DFT results

[r2SCAN ΔSCF] metal-insulator-metal stack (amorphous HfO₂, TiN(001) electrodes), added O atom (bonded to 6 Ti at 2.17 to 2.21 Å; 4.2 Å into the electrode from the electrode's outer plane) at O on N's site (4.2 Å into the electrode from the electrode's outer plane) in a stack (remark: atoms' shifts narrowly missed their lab check; one small model of the interface; the stack has a lower, rebuilt form): O 1s XPS peak position in binding energy (E_F = 0, calibrated to one measured peak) = 531.39 eV
[PBEsol ΔSCF on r2SCAN+rVV10 geometries] hydroxyl-terminated hexagonal La₂O₃(0001) with a surface OH density of 10.0 nm⁻², surface O atom (bonded to 5 La; 3.3 Å below the adsorbate-free surface's top heavy atom) beside reacted Cl2 (split into 2 × Cl (on La)), coverage 0.83 per nm² (remark: its lab check passed, but had no case like this; one of several forms of this termination; the surface is metastable, as it has a lower form; other products may be lower; a little less sure, as it converged slowly): O 1s binding energy (referenced to the vacuum level of the adsorbate-free surface, calibrated to one measured line) = 532.03 eV
[PBEsol ΔSCF on r2SCAN+rVV10 geometries] hydroxylated β-Ga2O3(010), with 5.8 terminal OH and 5.8 bridging OH per nm², O atom (in CHO2; bonded to C, and to Ga of the surface; one of 2 alike) of the adsorbed product of the step OH* + HCOOH → O2CH* + H2O, coverage 0.73 per nm² (remark: its lab check passed, but had no case like this; the product may have lower forms): O 1s binding energy (referenced to the vacuum level of the adsorbate-free surface, calibrated to one measured line) = 537.31 eV, binding energy offset of the oxygen 1s photoemission peak from the substrate's own peak = 1.54 eV
[PBEsol ΔSCF on r2SCAN+rVV10 geometries] clean (-111) face of ZrO₂ in the monoclinic phase, surface O atom (bonded to 3 Zr, and to Mg of the adsorbate; 0.6 Å below the adsorbate-free surface's top heavy atom; one of 2 alike) beside intact adsorbed MgCp2, coverage 0.75 per nm² (remark: its lab check passed, but had no case like this; partly dissociated, with a bond stretched by over 18%): O 1s binding energy (referenced to the vacuum level of the adsorbate-free surface, calibrated to one measured line) = 535.02 eV, binding energy offset of the oxygen 1s photoemission peak from the substrate's own peak = -0.31 eV
[PBEsol ΔSCF on r2SCAN geometries] TiN(001)/amorphous SiO₂/TiN(001) with an excess of 1.7 O atoms nm⁻², O atom (bonded to 1 Si at 1.61 Å and 1 Ti at 1.96 Å with an angle of 130°; 2.4 Å from the defect's centre; 2.0 Å into the amorphous SiO2 from the electrode's outer plane) at an O vacancy (2.0 Å into the amorphous SiO2 from the electrode's outer plane) in a stack (remark: atoms' shifts narrowly missed their lab check; one small model of the interface; the oxide's binding energies are probably too high): O 1s XPS peak position in binding energy (E_F = 0, calibrated to one measured peak) = 530.56 eV
[r2SCAN ΔSCF on r2SCAN+rVV10 geometries] OH-terminated m-HfO₂(-111) (terminal OH: 2.3 nm⁻², bridging OH: 2.3 nm⁻²), surface O atom (bonded to 3 Hf, and to N of the adsorbate; 1.2 Å below the adsorbate-free surface's top heavy atom) beside intact adsorbed NH, coverage 0.76 per nm² (remark: its lab check passed, but had no case like this): O 1s binding energy (referenced to the vacuum level of the adsorbate-free surface, calibrated to one measured line) = 537.15 eV, binding energy offset of the oxygen 1s photoemission peak from the substrate's own peak = 1.95 eV, O 1s XPS shift due to initial-state effects, measured from the substrate's own peak = 1.61 eV, core-hole screening contribution to the O 1s BE shift relative to the substrate signal = 0.34 eV
[PBEsol ΔSCF on r2SCAN+rVV10 geometries] α-cristobalite SiO₂(101) with 4.9 Q³ silanols/nm², surface O atom (bonded to Si, and to V of the adsorbate; 0.4 Å below the adsorbate-free surface's top heavy atom) beside the adsorbed product of the step O-H* + VCl4 → O-VCl3* + HCl, coverage 0.61 per nm² (remark: its lab check passed, but had no case like this; the product may have lower forms): O 1s binding energy (referenced to the vacuum level of the adsorbate-free surface, calibrated to one measured line) = 537.55 eV, binding energy offset of the oxygen 1s photoemission peak from the substrate's own peak = -0.39 eV
[HSE06 ΔSCF on r2SCAN+rVV10 geometries] clean a-Al₂O₃ slab, surface O atom (bonded to 2 Al, and to Zr of the adsorbate; 0.2 Å above the adsorbate-free surface's top heavy atom; one of 2 alike) beside intact adsorbed ZrCl4, coverage 0.90 per nm² (remark: its lab check passed, but had no case like this; one small patch, and a learned potential made the glass; at best metastable, as a reacted form is lower): O 1s binding energy (referenced to the vacuum level of the adsorbate-free surface, calibrated to one measured line) = 536.70 eV, binding energy offset of the oxygen 1s photoemission peak from the substrate's own peak = -0.13 eV
[r2SCAN ΔSCF on r2SCAN+rVV10 geometries] clean Mo(110), O atom (bonded to C, and to 2 Mo of the surface; one of 2 alike) of intact adsorbed Co(CO)3(NO), coverage 0.89 per nm² (remark: its lab check passed, but had no case like this): O 1s core-level binding energy (CLBE, Fermi-level reference, aligned to one measured peak) = 531.32 eV
[PBEsol ΔSCF on r2SCAN+rVV10 geometries] clean Pt(111), O atom (in CO; bonded to C) of the adsorbed product of the step W(CO)6 → W(CO)5* + CO*, coverage 0.94 per nm² (remark: its lab check passed, but had no case like this; the program warned about the relaxation's electronic state; the product may have lower forms): O 1s core-level binding energy (CLBE, Fermi-level reference, aligned to one measured peak) = 530.43 eV
[r2SCAN ΔSCF on r2SCAN+rVV10 geometries] bare diamond(100), with symmetric dimers (2×1), O atom (bonded to Mo) of intact adsorbed MoO2Cl2, coverage 0.99 per nm² (remark: its lab check passed, but had no case like this; partly dissociated, with a bond stretched by over 18%; less sure, as electrons probably drifted into a level that the hole pulls down): O 1s binding energy (referenced to the vacuum level of the adsorbate-free surface, calibrated to one measured line) = 536.47 eV
[HSE06 ΔSCF on r2SCAN+rVV10 geometries] β-Si3N4(0001) with 6.0 OH and 6.0 NH per nm², surface O atom (bonded to Si, and to Zr of the adsorbate; accepting an H bond from N; level with the adsorbate-free surface's top heavy atom) beside intact adsorbed ZrCl4, coverage 0.67 per nm² (remark: its lab check passed, but had no case like this; the surface is metastable, as it has a lower form; a bond of the surface opens): O 1s binding energy (referenced to the vacuum level of the adsorbate-free surface, calibrated to one measured line) = 536.90 eV